formula & symmetry & system & functional & remark & E$_f$ [eV] \\
\hline
NbSiC$_2$ & No. 160 & neutral antisite Si on the C sublattice (next to 3 Nb and 1 Si), 28-atom supercell, elemental reference states & LAK & doubtful: it includes the strain energy of another functional's geometry & 2.88 \\